monoclinic HfO2, pair made of an interstitial H atom and a Ba-on-Hf substitution (H_i–Ba_Hf), q = 0, S = 1/2, approximately C1 symmetry
functional: PBEsol on HSE06 geometries
remark: this charge is never the stable one
net spin on all the Ba atoms: 0.03 electrons
net spin on all the H atoms: 0.00 electrons
net spin on all the Hf atoms: -0.01 electrons
net spin on all the O atoms: 0.98 electrons